Computed values

compound, system, method, remark, harmonic free energy of adsorption at 10 Pa (200 °C) [eV], harmonic free energy of adsorption at 10 Pa (300 °C) [eV], harmonic free energy of adsorption at 10 Pa (400 °C) [eV]
CH2CHCCH_ads on molybdenum (110), -, optB88-vdW//rev-vdW-DF2, the same calculation in rev-vdW-DF2 missed its lab check on binding energies, -3.21, -2.91, -2.60
C2H4 on the mixed silicon/titanium-terminated Ti5Si3 (0001) surface, -, r2SCAN+rVV10//rev-vdW-DF2, "the same calculation in rev-vdW-DF2 missed its lab check on binding energies; run without spin, with rev-vdW-DF2's change with spin added; the program warned about an electronic state", -0.90, -0.64, -0.38
CH3CHCH2 on Al-terminated RuAl(100), -, r2SCAN+rVV10//rev-vdW-DF2, the same calculation in rev-vdW-DF2 missed its lab check on binding energies, 0.54, 0.80, 1.06
AlH2F on the mixed aluminum/nickel-terminated NiAl (110) surface, -, r2SCAN+rVV10//rev-vdW-DF2, the same calculation in rev-vdW-DF2 missed its lab check on binding energies, -1.11, -0.85, -0.60
cyclo[CH2CH2CH2CH2CHCH]* on Ir(211), -, r2SCAN+rVV10//rev-vdW-DF2, the same calculation in rev-vdW-DF2 missed its lab check on binding energies, -1.21, -0.94, -0.67
CHCCHCHCCH_ads on tungsten (110), -, RPBE//rev-vdW-DF2, the same calculation in rev-vdW-DF2 missed its lab check on binding energies, -5.45, -5.11, -4.77
"HCHO surface species on an WSi2(112) slab (tetragonal, Si-terminated)", -, rev-vdW-DF2, this method missed its lab check on binding energies, -0.54, -0.28, -0.02
Si2H6 adsorbed on Si-terminated ZrSi2(021) (axes c < a < b), -, rev-vdW-DF2, "this method missed its lab check on binding energies; a pose with a barely broken bond is lower; some starts fell apart, so it may be short-lived", 0.65, 0.89, 1.13
SiClI3 on Si-terminated CoSi2(111), -, optB88-vdW//rev-vdW-DF2, the same calculation in rev-vdW-DF2 missed its lab check on binding energies, 0.54, 0.81, 1.07
Cu(acac)2* on the Cu(111) surface, acac: acetylacetonate, r2SCAN+rVV10//rev-vdW-DF2, the same calculation in rev-vdW-DF2 missed its lab check on binding energies, -0.65, -0.37, -0.09
CH3CHCH2 on Si-terminated Mo3Si(110), -, rev-vdW-DF2, this method missed its lab check on binding energies, 0.56, 0.83, 1.09
CH2CHCCH on the Mo/Si-terminated (110) surface of tetragonal MoSi2, -, optB88-vdW//rev-vdW-DF2, the same calculation in rev-vdW-DF2 missed its lab check on binding energies, -1.70, -1.39, -1.07